First-principles data

compound  symmetry  case  functional  remark  result
SnGe4Si  Imm2  at 4.5 GPa  HSE12s  -  calculated bandgap energy 0.69 eV
Cs₂SnTe₄Zn₂  No. 12  -  DFT (PBEsol)  -  frequency of the lowest Γ-point optical mode (negative values denote imaginary frequencies) 39.26 cm^-1
Ca₂N₂Pd  No. 139  -  DFT (PBEsol)  -  c-axis resistivity–mean free path product 11.61 10⁻¹⁶ Ω m²
P₂SSe₅Zn₂  No. 1  -  HSE06+D3  -  volume 22.7 Å3/atom
Al₄AsGa₃P₆  No. 160  -  DFT (r2SCAN)  -  harmonic mean of the directional hole effective masses 0.297 m_0
SrPbAlTaO6  F-43m  -  DFT (PBEsol)  -  orientationally averaged electronic relative permittivity εr,∞ 5.486; n_avg (long-wavelength limit, mean over directions) 2.342; birefringence n∥ − n⊥ relative to the optic axis 0.000
Al₃As₇GaIn₃  No. 160  -  PET-MAD-S 1.6 (machine-learned potential)  without LO-TO splitting  top zone-centre optical mode 375 cm^-1
Cl₄Fr₂INa₃  No. 8  -  DFT (PBEsol)  -  calculated bandgap energy 3.77 eV